compound & method & O$_2$ dissociation barrier [eV] & O$_2$ dissociative chemisorption energy [eV] & work function before O$_2$ adsorption [eV] \\
\hline
O$_2$ on Ru(0001) precovered with 1/4 ML O & the mean of r²SCAN and BEEF-vdW & 0.00 & -4.30 & 5.36 \\